crystal; symmetry; theory; result
ZnAlGaSe3Te; P1; HSE12; computed minimum direct band gap 2.870 eV
FrRb2H3; P-3m1, #164; PET-MAD-S 1.6 (machine-learned potential); mean atomic volume 30 Å3/atom